DFT results

Sn diffusion along the coincidence interface of Cu(111) with C-terminated 3C-SiC(-1-1-1), matched at 13:9 surface cells, rotated by 13.9°, SiC strained by -1.4% and -1.4% by RPBE (remark: the same calculation in r2SCAN missed its lab check; an idealized interface) → segregation energy from its most stable site in bulk Cu (negative if bound) -0.31 eV
H in the core of the Σ13 (510)[001] STGB in FCC Cu, 1.02 solute atoms per nm² by RPBE (remark: the same calculation in r2SCAN missed its lab check) → segregation energy from its most stable site in bulk Cu (negative if bound) (most stable site) -0.23 eV
Mg diffusion along the coincidence interface of Cu(001) with TiN(001), matched at 13:9 surface cells, rotated by 33.7°, TiN strained by 1.5% and 1.5% by RPBE (remark: the same calculation in r2SCAN missed its lab check; an idealized interface) → segregation energy from its most stable site in bulk Cu (negative if bound) -0.60 eV
O diffusion along the coherent interface of Cu(111) with two sheets of h-BN, matched at 1:1 surface cells, rotated by 0°, BN strained by 0.7% and 0.7% by r2SCAN+rVV10 (remark: the same calculation in r2SCAN missed its lab check; an idealized interface) → segregation energy from its most stable site in bulk Cu (negative if bound) -2.00 eV
Ag diffusion along the coincidence interface of Cu(111) with two sheets of graphene, matched at 12:13 surface cells, rotated by 16.1°, graphene strained by -1.5% and -1.5% by RPBE+D4 (remark: the same calculation in r2SCAN missed its lab check; an idealized interface; its electronic state is unsure; its dispersion energy is unsure) → segregation energy from its most stable site in bulk Cu (negative if bound) -0.64 eV
Zn transport along the coincidence interface of Cu(111) with β-Si3N4(0001), matched at 9:1 surface cells, rotated by 0°, Si3N4 strained by -0.3% and -0.3% by RPBE (remark: the same calculation in r2SCAN missed its lab check; an idealized interface) → segregation energy from its most stable site in bulk Cu (negative if bound) -0.11 eV